First-principles data

Task: estimate the rVV10 result for GeTiCSn in No. 160.
Answer: density 5.175 g/cm³, mean distance to the nearest neighbour 2.271 Å, lattice constant a 3.276 Å, lattice constant c 26.02 Å and mean distance from the Ti site to its 3 nearest neighbours 1.998 Å

Task: estimate the DFT (PBE) result for Al2RhCo in No. 44.
Answer: density 7.100 g/cm³, mean distance to the nearest neighbour 2.496 Å, lattice constant a 4.147 Å, lattice constant b 5.878 Å, lattice constant c 12.42 Å and mean distance from the Rh site to its first shell of neighbours 2.637 Å

Task: estimate the DFT (r2SCAN) result for ScInCu2O4 in No. 164.
Answer: density 5.524 g/cm³, mean distance to the nearest neighbour 1.904 Å, lattice constant a 3.260 Å, lattice constant c 11.46 Å and mean distance from the Sc site to its 6 nearest neighbours 2.130 Å

Task: estimate the DFT (PBEsol) result for Sc2BAlN4 in No. 123.
Answer: density 3.991 g/cm³, mean distance to the nearest neighbour 1.970 Å, lattice constant a 3.022 Å, lattice constant c 8.372 Å and mean distance from the B site to its 6 nearest neighbours 2.047 Å

Task: estimate the DFT (PBEsol) result for Zn3Mn in No. 221 (remark: not the ground state).
Answer: density 7.996 g/cm³, mean distance to the nearest neighbour 2.642 Å, lattice constant a 3.736 Å and mean distance from the Mn site to its 12 nearest neighbours 2.642 Å
As measured, it has a = 3.85 Å (L1_2, alpha, stable below 320 C).

Q: What does rev-vdW-DF2 give for SnGeSb8Se14 in P2/m?
A: The density is 5.909 g/cm³, the mean distance to the nearest neighbour is 2.843 Å, the lattice constant a is 7.064 Å, the lattice constant b is 4.069 Å, the lattice constant c is 22.20 Å and the β of the conventional cell is 90.21 °.

Q: What does rev-vdW-DF2 give for SnGe3Te4 in Pm?
A: The density is 6.048 g/cm³, the mean distance to the nearest neighbour is 2.814 Å, the lattice constant a is 4.577 Å, the lattice constant b is 4.266 Å, the lattice constant c is 11.91 Å and the β of the conventional cell is 91.08 °.

Q: What does DFT (PBE) give for wurtzite InAs?
A: The density is 5.315 g/cm³, the mean distance to the nearest neighbour is 2.678 Å, the lattice constant a is 4.368 Å, the lattice constant c is 7.175 Å and the mean distance from the As site to its 4 nearest neighbours is 2.680 Å.
Measurements on InAs (P63mc) find a = 4.274 Å (wurtzite). Measurements on InAs (zincblende, F-43m) find a density of 5.7 g/cm³ (298 K).

Task: estimate the DFT (PBEsol) result for AlGa2N3 in No. 44.
Answer: density 5.215 g/cm³, mean distance to the nearest neighbour 1.909 Å, lattice constant a 3.153 Å, lattice constant b 9.456 Å, lattice constant c 4.452 Å and mean distance from the Ga site to its 4 nearest neighbours 1.948 Å

Task: estimate the PBE+D3(BJ) result for SnHfF8 in No. 3.
Answer: density 5.458 g/cm³, mean distance to the nearest neighbour 1.986 Å, lattice constant a 4.983 Å, lattice constant b 5.382 Å, lattice constant c 5.237 Å and β of the conventional cell 103.3 °

Task: estimate the DFT (PBEsol) result for Fe3Co2Mn in P-3m1.
Answer: density 8.526 g/cm³, mean distance to the nearest neighbour 2.427 Å, lattice constant a 3.968 Å, lattice constant c 4.863 Å and mean distance from the Mn site to its 14 nearest neighbours 2.591 Å

Task: estimate the DFT (PBE) result for B2 ZnMn in No. 221 (+0.8% biaxial strain in the (001) plane).
Answer: density 7.232 g/cm³, mean distance to the nearest neighbour 2.618 Å, shortest distance from Zn to its first shell of neighbours 2.618 Å, longest distance from Zn to its first shell of neighbours 2.618 Å and strain normal to the (001) plane -1.522 %

Q: What does DFT (PBEsol) give for Pb3ZrSn2O9 in Cm?
A: The density is 8.634 g/cm³, the mean distance to the nearest neighbour is 2.109 Å, the lattice constant a is 10.18 Å, the lattice constant b is 5.806 Å, the lattice constant c is 7.122 Å and the β of the conventional cell is 90.49 °.

Q: What does DFT (PBEsol) give for TiSnPb2S6 in No. 38 (at 2 GPa)?
A: The density is 5.622 g/cm³, the mean distance to the nearest neighbour is 2.404 Å, the shortest distance from Ti to its first shell of neighbours is 2.238 Å, the longest distance from Ti to its first shell of neighbours is 2.366 Å and the change in volume is -16.07 %.

Q: What does DFT (PBEsol) give for CdZnPbGeO6 in R3?
A: The density is 7.748 g/cm³, the mean distance to the nearest neighbour is 1.989 Å, the lattice constant a is 5.373 Å, the lattice constant c is 14.24 Å and the mean distance from the Pb site to its 6 nearest neighbours is 2.193 Å.

Q: What does DFT (r2SCAN) give for Ni4MgS6 in No. 148?
A: The density is 4.649 g/cm³, the mean distance to the nearest neighbour is 2.317 Å, the lattice constant a is 5.873 Å, the lattice constant c is 16.19 Å and the mean distance from the Ni site to its 6 nearest neighbours is 2.357 Å.

Q: What does PBE+D3(BJ) give for HfMoS4 in No. 187?
A: The density is 5.811 g/cm³, the mean distance to the nearest neighbour is 2.474 Å, the lattice constant a is 3.324 Å, the lattice constant c is 12.03 Å and the mean distance from the Hf site to its 6 nearest neighbours is 2.507 Å.

Task: estimate the DFT (PBEsol) result for ordered Ta0.5Nb0.5C in No. 25.
Answer: density 10.90 g/cm³, mean distance to the nearest neighbour 2.253 Å, lattice constant a 2.858 Å, lattice constant b 3.028 Å, lattice constant c 5.242 Å and mean distance from the C site to its 6 nearest neighbours 2.258 Å

Q: What does DFT (PBEsol) give for Hf3VN4 in Pm-3m (remark: doubtful)?
A: The density is 12.40 g/cm³, the mean distance to the nearest neighbour is 2.207 Å, the lattice constant a is 4.415 Å and the mean distance from the V site to its 6 nearest neighbours is 2.207 Å.

Task: estimate the DFT (PBEsol) result for ordered Rb0.5Li0.5Ta0.5Nb0.5O3 in No. 160.
Answer: density 5.989 g/cm³, mean distance to the nearest neighbour 1.997 Å, lattice constant a 5.619 Å, lattice constant c 14.06 Å and mean distance from the Rb site to its 12 nearest neighbours 2.834 Å

Q: What does PBE+D3(BJ) give for CuCl in No. 221?
A: The density is 5.278 g/cm³, the mean distance to the nearest neighbour is 2.725 Å, the lattice constant a is 3.146 Å and the shortest distance from Cu to another atom is 2.725 Å.
Measurements on CuCl (nantokite, F-43m) find a density of 4.14 g/cm³ (measured specific gravity).

Q: What does DFT (r2SCAN) give for Mo2NbN3 in No. 187?
A: The density is 8.806 g/cm³, the mean distance to the nearest neighbour is 2.190 Å, the lattice constant a is 2.877 Å and the lattice constant c is 17.19 Å.

Q: What does DFT (PBEsol) give for ZnZrBr6 in R-3?
A: The density is 4.848 g/cm³, the mean distance to the nearest neighbour is 2.606 Å, the lattice constant a is 6.517 Å, the lattice constant c is 17.77 Å and the mean distance from the Zr site to its 6 nearest neighbours is 2.618 Å.

Task: estimate the DFT (PBE) result for MgGeO2 in No. 6.
Answer: density 3.494 g/cm³, mean distance to the nearest neighbour 1.957 Å, lattice constant a 5.081 Å, lattice constant b 3.298 Å, lattice constant c 14.65 Å and β of the conventional cell 92.81 °

Q: What does r²SCAN+rVV10 give for GaBAsBi in No. 160?
A: The density is 7.270 g/cm³, the mean distance to the nearest neighbour is 2.284 Å, the lattice constant a is 3.338 Å, the lattice constant c is 25.88 Å and the mean distance from the Bi site to its first shell of neighbours is 2.479 Å.

Task: estimate the DFT (PBEsol) result for Li2SbNbO6 in No. 123.
Answer: density 4.493 g/cm³, mean distance to the nearest neighbour 2.115 Å, lattice constant a 3.921 Å, lattice constant c 7.801 Å and mean distance from the Li site to its 12 nearest neighbours 2.768 Å

Task: estimate the PBE+D3(BJ) result for SnCuO2 in P4mm.
Answer: density 5.831 g/cm³, mean distance to the nearest neighbour 2.032 Å, lattice constant a 3.848 Å, lattice constant c 4.121 Å and mean distance from the Cu site to its 4 nearest neighbours 1.955 Å

Task: estimate the DFT (PBEsol) result for GaLiCs2I6 in No. 123.
Answer: density 4.788 g/cm³, mean distance to the nearest neighbour 3.025 Å, lattice constant a 5.753 Å, lattice constant c 11.57 Å and mean distance from the Ga site to its 6 nearest neighbours 2.806 Å

Q: What does DFT (PBE) give for ordered Ca0.5Sr0.5TiO3 in No. 99?
A: The density is 4.355 g/cm³, the mean distance to the nearest neighbour is 2.031 Å, the lattice constant a is 3.893 Å and the mean distance from the Ca site to its 12 nearest neighbours is 2.775 Å.

Q: What does PBE+D3(BJ) give for AsSbNP in No. 156?
A: The density is 4.957 g/cm³, the mean distance to the nearest neighbour is 2.293 Å, the lattice constant a is 3.567 Å, the lattice constant c is 7.349 Å and the mean distance from the As site to its 3 nearest neighbours is 2.063 Å.

Q: What does PBE+D3(BJ) give for TaSnS4 in P2/m?
A: The density is 5.555 g/cm³, the mean distance to the nearest neighbour is 2.487 Å, the lattice constant a is 5.638 Å, the lattice constant b is 3.510 Å, the lattice constant c is 6.465 Å and the β of the conventional cell is 90.98 °.

Q: What does DFT (PBE) give for BiNi3Mn3P2 in No. 174?
A: The density is 8.354 g/cm³, the mean distance to the nearest neighbour is 2.373 Å, the lattice constant a is 6.201 Å, the lattice constant c is 3.652 Å and the mean distance from the Bi site to its 3 nearest neighbours is 2.549 Å.